Calculated properties

| compound | method | remark | Em of the Ti interstitial/interstitialcy along [10-1-1] [eV] |
|---|---|---|---|
| Ti diffusion along the (10-12)[1-210] symmetric tilt grain boundary in hcp Ru | r²SCAN | this method missed its lab check; may depend on the cell's width | 1.44 |